Computed values

the aqueous cleavage of the Si-O bond of Si(OH)F2-OSiH3 (a cluster model of SiO2) by HF, 6 further explicit waters, etchant at 1 mol/L, associative path; PBE0-D3(BJ)/SMD//B3LYP-D4 (remark: this method missed its lab check; in ωB97M-V/SMD it lies below a neighboring minimum, so is no barrier from that side); Gibbs energy of the second transition state relative to the separated reactants (H transfer, 25 °C): 30.4 kJ/mol
cleavage of the Si-Si linkage in the Si cluster model SiH3-SiH3 by aqueous F⁻, 4 additional explicit H₂O, etchant at 1 mol L⁻¹, associative reaction path; LC-ωPBE-D3(BJ)/SMD//B3LYP-D4 (remark: this method missed its lab check; no saddle was found, so a constrained structure stands in for it); Gibbs energy of the second transition state relative to the separated reactants (Si-Si breaks, 25 °C): 99.1 kJ/mol; Gibbs energy of the third transition state relative to the separated reactants (Si-O forms, 25 °C): 104.7 kJ/mol
Si-O bond-breaking step in wet etching of SiO2 (modeled by the Si(OH)2F-OSi(OH)3 cluster) by liquid water, +6 explicit H2O, pure H2O, associative; PBE0-D3(BJ)/SMD//B3LYP-D4 (remark: this method missed its lab check; in ωB97M-V/SMD it lies below a neighboring minimum, so is no barrier from that side); Gibbs energy of the second transition state relative to the separated reactants (H transfer, 25 °C): 26.7 kJ/mol; Gibbs energy of the fourth transition state relative to the separated reactants (Si-O breaks, 25 °C): 36.5 kJ/mol
the aqueous cleavage of the Zn-Te bond of Zn(OH)(H2O)2-TeH (a cluster model of ZnTe) by HF, 3 further explicit waters, etchant at 1 mol/L, a path on which the metal first binds the new group; ωB97M-V/SMD//B3LYP-D4 (remark: this method missed its lab check; a structure keeps a stray imaginary mode; includes the metal's uptake of water; the metal may hold too few waters); Gibbs energy of the second transition state relative to the separated reactants (Zn-Te breaks, 25 °C): 6.9 kJ/mol